First-principles data

- [Co(C2H3O2)(H2O)5]+ in water, octahedral, quartet, ligand bound by 1 carboxyl O; ligand, in any protonation state: acetate: B3LYP-D4/C-PCM with 12 explicit outer waters mean bond length from Co to the ligand's carboxyl O 2.095 Å, mean bond length from Co to water 2.141 Å, number of hydrogen bonds donated to the outer waters 9, number of hydrogen bonds accepted from the outer waters 4
- [Co(C2H2O2S)(H2O)4](aq), octahedral, quartet, ligand bound by 1 carboxyl O and 1 thiol S; ligand, in any protonation state: thioglycolate: B3LYP-D4/C-PCM with 12 explicit outer waters mean bond length from Co to the ligand's carboxyl O 2.048 Å, mean bond length from Co to the ligand's thiol S 2.437 Å, mean bond length from Co to water 2.178 Å, number of hydrogen bonds donated to the outer waters 8, number of hydrogen bonds accepted from the outer waters 6
- aqueous [Co(C4H5O6)(H2O)4]⁺, octahedral, quartet, ligand bound by 1 alcohol OH and 1 carboxyl O, protonated at alcohol O, carboxyl O and coordinated alcohol O; ligand, in any protonation state: L-tartrate: B3LYP-D4/C-PCM with 12 explicit outer waters mean bond length from Co to the ligand's carboxyl O 2.114 Å, mean bond length from Co to the ligand's alcohol OH 2.117 Å, mean bond length from Co to water 2.126 Å, number of hydrogen bonds donated to the outer waters 8, number of hydrogen bonds accepted from the outer waters 4
- aqueous [Co(C3H5O3)(H2O)5]⁺, octahedral, quartet, ligand bound by 1 carboxyl O, protonated at alcohol O; ligand, in any protonation state: L-lactate: B3LYP-D4/C-PCM with 12 explicit outer waters mean bond length from Co to the ligand's carboxyl O 2.027 Å, mean bond length from Co to water 2.149 Å, number of hydrogen bonds donated to the outer waters 10, number of hydrogen bonds accepted from the outer waters 7